Simulation summary

* Zr₃N [R3̄c], biaxially strained by -1.5% in the (0001) plane: GGA-PBEsol strain normal to the (0001) plane 1.281 %
* TiMoN₂ [P6₃/mmc], biaxially strained by -2% in the (0001) plane: GGA-PBEsol strain normal to the (0001) plane 0.865 %
* Ti4WC5 [R-3m], +0.8% biaxial strain in the (0001) plane: GGA-PBE strain normal to the (0001) plane -0.470 %
* Hf₄AlN₃ [P6₃/mmc], biaxially strained by +0.5% in the (0001) plane: GGA-PBEsol strain normal to the (0001) plane -0.400 %
* Ge₃Si₅ [P3m1], biaxially strained by -3% in the (0001) plane: GGA-PBE strain normal to the (0001) plane 1.006 %
* Ga₂AlN₃ [P3m1], biaxially strained by +1.5% in the (0001) plane: GGA-PBEsol strain normal to the (0001) plane -0.766 %
* ferroelectric LiTaO3 [R3c], +2.4% biaxial strain in the (0001) plane: GGA-PBEsol strain normal to the (0001) plane -1.358 %
* Li₈HfO₆ [R3̄], biaxially strained by +1% in the (0001) plane: GGA-PBE strain normal to the (0001) plane -0.588 %
* Zn4InGaO7 [P63/mmc], +1.2% biaxial strain in the (0001) plane: GGA-PBE strain normal to the (0001) plane -1.024 %
* WMo3SeTe7 [P3m1], +0.75% biaxial strain in the (0001) plane: r2SCAN+rVV10 strain normal to the (0001) plane -0.376 %
* Bi2Sb2Se3Te3 [R3m], +1% biaxial strain in the (0001) plane: PBE+D3(BJ) strain normal to the (0001) plane -1.097 %
* NbMoCN [P3m1], biaxially strained by +2.4% in the (0001) plane: GGA-PBE strain normal to the (0001) plane -1.150 %
* Sn₃Si₇ [R3m], biaxially strained by -3% in the (0001) plane: GGA-PBEsol strain normal to the (0001) plane 1.599 %
* PbSb2O6-type SrSb₂O₆, biaxially strained by -2.4% in the (0001) plane: GGA-PBE strain normal to the (0001) plane 2.279 %
* HfW₃C₂ [P6₃/mmc], biaxially strained by -1% in the (0001) plane: GGA-PBEsol strain normal to the (0001) plane 0.975 %
* beta-Ge3N4 [P63/m], +1% biaxial strain in the (0001) plane: GGA-PBEsol strain normal to the (0001) plane -0.438 %
* YAlO₃ [R3̄c], biaxially strained by +2.25% in the (0001) plane: GGA-PBEsol strain normal to the (0001) plane -1.088 %
* TaSi₂CGe₂ [P3m1], biaxially strained by -4.5% in the (0001) plane: GGA-PBE strain normal to the (0001) plane 2.890 %
* Cu₂SSe [P3m1], biaxially strained by +0.75% in the (0001) plane: LDA strain normal to the (0001) plane -0.387 %
* CaMg₂Sb₂ [P3̄m1], biaxially strained by +0.75% in the (0001) plane: GGA-PBEsol strain normal to the (0001) plane -0.503 %
* TaZrSi₂ [R3̄m], biaxially strained by -1% in the (0001) plane: GGA-PBEsol strain normal to the (0001) plane 1.488 %
* Pt₂Al₃ [P3̄m1], biaxially strained by -2.4% in the (0001) plane: GGA-PBEsol strain normal to the (0001) plane 2.022 %
* Sr₃GeS [P3m1], biaxially strained by +3% in the (0001) plane: GGA-PBEsol strain normal to the (0001) plane 1.672 %
* GaInAsSb [P3m1], biaxially strained by -0.75% in the (0001) plane: GGA-PBE strain normal to the (0001) plane 0.375 %
* Mn₃SnN [R3̄m], biaxially strained by +1.5% in the (0001) plane: GGA-PBE strain normal to the (0001) plane -0.799 %
* RhCo [P6̄m2], biaxially strained by +1% in the (0001) plane: GGA-PBE strain normal to the (0001) plane -0.600 %
* Y₃Sc₂AlN₆ [P3m1], biaxially strained by -2% in the (0001) plane: GGA-PBE strain normal to the (0001) plane 0.908 %
* α-quartz GeO₂, biaxially strained by +2.4% in the (0001) plane: GGA-PBE strain normal to the (0001) plane -1.212 %
* Nd₂AlGaO₆ [R3̄], biaxially strained by -1.5% in the (0001) plane: GGA-PBEsol strain normal to the (0001) plane 0.998 %
* MgZn₃O₄ [P3m1], biaxially strained by -0.5% in the (0001) plane: GGA-PBE strain normal to the (0001) plane 0.485 %
* Pb₅S₃Se₂ [R3̄m], biaxially strained by +1.5% in the (0001) plane: GGA-PBEsol strain normal to the (0001) plane -1.646 %
* LiNa₂CuSe₂ [P6̄m2], biaxially strained by +1% in the (0001) plane: GGA-PBEsol strain normal to the (0001) plane -1.086 %